Simulation summary

According to MACE-MPA-0 (machine-learned potential), GeZrTi2O8 in I-4m2 has a formation energy from the elements of -2.7 eV/atom.

According to PET-OMat-S (machine-learned potential), ScZnAlO4 in R3m (-3.6% equibiaxial strain in (0001)) has a volume per atom of 11 Å^3/atom.

According to GGA-PBE, TiNb2N3 in C2/m (-1.2% equibiaxial strain in (001)) has a volume per atom of 10 Å^3/atom.

According to PET-MAD-S 1.6 (machine-learned potential), BaBiO2Cl in Cmcm (on the lattice of PbBiO2Cl) (remark: without LO-TO splitting) has an ω_max(Γ) of 586 cm⁻¹.

According to PBE0, RbK5Br6 in C2/m has a calculated energy gap of 6.4 eV.

At the rev-vdW-DF2 level, MgZnO2 in R-3m shows a calculated energy gap of 2.3 eV. In experiments on Mg0.5Zn0.5O (alloy), the band gap is 4.5 eV (film).

At the GGA-PBE level, Hf3Pd2Si3 in Cmcm shows a DOS within ~0.4 eV of EF of 0.392 states/eV per atom.

According to MACE-MPA-0 (machine-learned potential), Li2HCl in R-3m has a volume per atom of 13 Å^3/atom.